According to r2SCAN meta-GGA, LaY₂Rh₂ in Cmcm has a reflectance (450 nm) of 50 %, a reflectance (550 nm) of 49 %, a reflectance (633 nm) of 51 % and a reflectance (650 nm) of 52 %.
At the r2SCAN meta-GGA level, BaCu₃Se₃ in Pm3̄n shows a reflectance (450 nm) of 31 %, a reflectance (550 nm) of 21 %, a reflectance (633 nm) of 14 % and a reflectance (650 nm) of 13 %.
At the r2SCAN meta-GGA level, Ba₂Pd₃As in Pmm2 shows a reflectance (450 nm) of 43 %, a reflectance (550 nm) of 45 %, a reflectance (633 nm) of 45 % and a reflectance (650 nm) of 44 %.
According to r2SCAN meta-GGA, TiIr6Ga5 in Immm has a reflectance (450 nm) of 49 %, a reflectance (550 nm) of 51 %, a reflectance (633 nm) of 50 % and a reflectance (650 nm) of 51 %.